Computed values

Co<sub>2</sub>GeS<sub>4</sub> (No. 121) by PBEsol+SOC -> largest spin moment on one atom 1.098 μB, largest orbital moment on one atom, in size 0.079 μB
Ga<sub>2</sub>Zn<sub>2</sub>GdSr (No. 164) by r²SCAN -> volume 22.6 Å³/atom